First-principles data

Calculations on Sn on Ga's site near the interface of amorphous Al2O3 on β-Ga2O3(-201) (β-Ga₂O₃, d = 2.3 Å from interface 1) with hybrid DFT (HSE06) (remark: one site in one model; shallow levels aren't counted) yield a stable charge across the gap of β-Ga2O3 of 1 e.